First-principles data

Task: estimate the r2SCAN with HSE06 band edges result for Rh on Si's site in diamond cubic Si (Fd-3m) (in the growth that favours it most, with chemical potentials relative to the elements of -1.72 eV for Rh and 0 eV for Si) (remark: not converged with the cell's size; not checked against measurements).
Answer: ΔE_f(q = -1) with the Fermi energy at the VBM 3.40 eV

Task: estimate the HSE result for Ru on Y's site in cubic Y2O3 (Ia-3) (on the 8a site with 6 O neighbours at a mean 2.28 Å, with the pure elements as reservoirs) (remark: a hybrid suits this metal reservoir poorly; not checked against measurements).
Answer: ΔE_f(q = -3) with the Fermi energy at the VBM 22.10 eV and ΔE_f(q = -4) with the Fermi energy at the VBM 27.71 eV

Q: What does r2SCAN with HSE06 band edges give for a C atom occupying an O lattice site in bixbyite dysprosium(III) oxide (Δμ_C = 0 eV, Δμ_O = 0 eV, relative to the elemental phases) (remark: the guest's 4f shell is frozen; not checked against measurements)?
A: The ΔE_f(q = +3) with the Fermi energy at the VBM is 0.86 eV, the ΔE_f(q = +2) with the Fermi energy at the VBM is 3.30 eV, the ΔE_f(q = +1) with the Fermi energy at the VBM is 6.36 eV, the ΔE_f(q = 0) with the Fermi energy at the VBM is 9.23 eV, the ΔE_f(q = -1) with the Fermi energy at the VBM is 12.66 eV and the ΔE_f(q = -2) with the Fermi energy at the VBM is 16.84 eV.

Q: What does HSE give for Fe on Al's site in α-Al2O3 (R-3c) (with the pure elements as reservoirs) (remark: a hybrid suits this metal reservoir poorly; not checked against measurements)?
A: The ΔE_f(q = -2) with the Fermi energy at the VBM is 15.64 eV.

Q: What does r2SCAN with HSE06 band edges give for a Gd substitutional in carbon (C) (Fd-3m) (under the most favourable growth conditions for the dopant, Δμ_Gd = -1.3 eV and Δμ_C = 0.12 eV relative to the elemental phases) (remark: not converged with the cell's size; an unsure finite-size correction; the guest's 4f shell is frozen; not checked against measurements)?
A: The ΔE_f(q = +2) with the Fermi energy at the VBM is 17.14 eV.

Task: estimate the r2SCAN with HSE06 band edges result for the O interstitial in alpha-trisilicon tetranitride (P31c) (optimal growth conditions for doping, O at -3.87 eV on a chemical-potential scale where the pure element is 0) (remark: a lower state may be missing; not checked against measurements).
Answer: ΔE_f(q = +1) with the Fermi energy at the VBM 4.44 eV, ΔE_f(q = 0) with the Fermi energy at the VBM 5.47 eV, ΔE_f(q = -1) with the Fermi energy at the VBM 8.17 eV, ΔE_f(q = -2) with the Fermi energy at the VBM 10.77 eV and defect formation energy at mid-gap 4.64 eV

Q: What does r2SCAN with HSE06 band edges give for the Pd interstitial in zirconium oxide (ZrO2) (P42/nmc) (optimal growth conditions for doping, Pd at 0 eV on a chemical-potential scale where the pure element is 0) (remark: a lower state may be missing; not checked against measurements)?
A: The ΔE_f(q = +3) with the Fermi energy at the VBM is -2.85 eV, the ΔE_f(q = +2) with the Fermi energy at the VBM is -0.83 eV, the ΔE_f(q = +1) with the Fermi energy at the VBM is 2.15 eV, the ΔE_f(q = 0) with the Fermi energy at the VBM is 5.37 eV and the defect formation energy at mid-gap is 4.88 eV.

Q: What does r2SCAN with HSE06 band edges give for a Ta atom occupying a Ga lattice site in ordered Ga0.125Al0.875N (Cm) (atomically ordered alloy, growth limit most favourable to defect formation, tantalum and gallium chemical potentials of -1.4 and 0 eV, respectively, measured from the elements) (remark: not checked against measurements)?
A: The ΔE_f(q = +2) with the Fermi energy at the VBM is -3.36 eV, the ΔE_f(q = +1) with the Fermi energy at the VBM is 0.04 eV, the ΔE_f(q = 0) with the Fermi energy at the VBM is 4.12 eV, the ΔE_f(q = -1) with the Fermi energy at the VBM is 9.21 eV, the ΔE_f(q = -2) with the Fermi energy at the VBM is 14.76 eV and the defect formation energy at mid-gap is 1.87 eV.